Computed values

When Ba2TiRuO6 (space group No. 65) is calculated with HSE06, the density of states within about 0.4 eV of the Fermi level is 0.095 states/eV per atom, the spin polarisation near the Fermi level is -98.14 % and the largest spin moment on one atom is 1.125 μB. We ran GFN1-xTB (tight binding) on B3AlNAsP2 (space group No. 6) and found that its electron effective mass is 0.27 electron masses. We ran r2SCAN+D3(BJ)-ATM on Y3Cu2Ga9 (space group C2/m) and found that its density of states within about 0.4 eV of the Fermi level is 0.314 states/eV per atom. Experiment gives bulk RhBi4 (hexagonal) a band gap of 0 eV (a metal, no gap). We ran HSE06 on the (110) face of RhBi4 (space group No. 125) (19.9-Å-thick slab) and found that its calculated band gap is 0.00 eV. Experimentally, MgY2S4 (phase not stated) has a band gap of 2.38 eV (monoclinic). We ran r2SCAN on MgY2S4 (space group No. 36) and found that its calculated widest gap near the Fermi level is 1.646 eV and its calculated gap between filled and empty levels is 1.646 eV. When an Al_Zn center in Ca2Cu4ZnGe3 (space group No. 115) (1 in every 4 substituted) is calculated with PBEsol, the substitution energy is -0.37 eV. When the (110) face of Ca4LaSe5 (space group No. 139) (8.9-Å-thick slab) is calculated with r2SCAN, the density of states within about 0.2 eV of the Fermi level is 0.188 states/eV per atom. We ran LDA on the (110) face of TaFe (space group No. 221) (10.7-Å-thick slab) and found that its calculated band gap is 0.00 eV. We ran PBEsol on Sn substituting for Ga in Ir3Ga2Al (space group P4/mmm) (1 in 8) (remark: doubtful: the average over energy may be far from the value at the Fermi level itself, and can even change the other way) and found that its density of states within about 0.4 eV of the Fermi level is 0.277 states/eV per atom. We ran HSE06 on Mg5Zr2Ta2 (space group No. 71) and found that its transverse speed of sound in a polycrystal is 2.875 km/s and its elastic Debye temperature is 341.0 K. We ran r2SCAN+SOC on NbW3Mo8 (space group Cmmm) and found that its density of states within about 0.4 eV of the Fermi level is 0.521 states/eV per atom. We ran r2SCAN on the (110) face of CuZnAs (space group No. 216) (6.1-Å-thick slab) and found that its surface energy is 0.86 J/m². We ran HSE06 on a Mg_Zn center (5-fold site) in Ca3Cu3Zn8 (space group No. 12) (1 in every 16 substituted) and found that its density of states within about 0.4 eV of the Fermi level is 0.364 states/eV per atom. When a (11-20) film of BaAgSi (film thickness ~11 Å, plane indexed on the ordered lattice) is calculated with PBEsol, the density of states within about 0.2 eV of the Fermi level is 0.867 states/eV per atom. When a V_Hf⁰ center (site 4 of 4) in Hf4SSeTe6 (space group No. 6) (24-atom supercell, elemental reference states) is calculated with HSE06+D3(BJ) (remark: doubtful: it includes the strain energy of another functional's geometry), the formation energy is 4.17 eV. We ran r2SCAN on Au substituting for Mg in Mg2Pd8Zn (space group P4/mmm) (12.5% Au) and found that its lattice constant a is 3.968 Å, its lattice constant c is 10.87 Å, its mean distance from the doped site to its 12 nearest neighbours is 2.801 Å and its change in volume per atom is 0.192 %.